HfBr₄ adsorbed on Co(0001) precovered with 1 ML H in fcc hollows, coverage 1.19 per nm², intact | r2SCAN+rVV10 (remark: not checked against measurements) | adsorption energy (negative if bound) -0.56 eV